With LDA, we obtain for D88 Zr5Si3 (remark: doubtful: it includes the strain energy of another functional's geometry) a formation energy of -0.87 eV per atom. Measurements on it find a formation enthalpy of -0.748 eV/atom (298 K).
With EAM (force field), we obtain for CoNi2Cu in R3m, no. 160 (-1.2% uniaxial strain along [11-20]) a volume of 11.1 Å³ per atom.
Calculations on Li3Nb2Ir3B in R3m, no. 160 with PBEsol yield a formation energy of -0.14 eV per atom.
With GFN1-xTB (tight binding), we obtain for zincblende SnGe (at 6 GPa) (remark: without LO-TO splitting) a highest zone-center phonon frequency of 261 cm⁻¹.
Calculations on ThPd2H2 in P6/mmm, no. 191 (on the lattice of ThNi2H2) with r2SCAN (remark: without LO-TO splitting) yield a highest zone-center phonon frequency of 1603 cm⁻¹.
With MACE-MPA-0 (machine-learned potential), we obtain for HgCdC2O6 in R-3 (remark: without LO-TO splitting) a highest zone-center phonon frequency of 1330 cm⁻¹.
Calculations on Hf3TiN4 in Pmm2 (-0.75% uniaxial strain along [001]) with PET-OMat-S (machine-learned potential) yield an energy relative to the unstrained cell of 0.878 meV/atom and a uniaxial stress, positive in tension of -3.227 GPa.
Calculations on MnCoAlSi in F-43m, no. 216 with r2SCAN (remark: doubtful: it includes the strain energy of another functional's geometry) yield a formation energy of -0.33 eV per atom.